Simulation summary

hybrid DFT (HSE06) gives C on O's site next to interstitial Li in monoclinic HfO2 (P21/c) (charge 0, spin 1/2, on the O site with 4 Hf at a mean 2.20 Å, about C1 symmetry, nucleus: O with 4 Hf at 2.15 to 2.22 Å, 2.71 Å from the atom with the most spin) a ¹⁷O Fermi contact term of -6.47 MHz, an anisotropic ¹⁷O hyperfine coupling constant b (A∥ = a + 2b) of -3.62 MHz, a ¹⁷O quadrupolar coupling constant CQ of -0.69 MHz, a quadrupolar asymmetry parameter ηQ of 0.65, a Voronoi atomic spin population ρ of 0.021 electrons and a local s-channel spin population (PAW-sphere projection) of 0.001 electrons.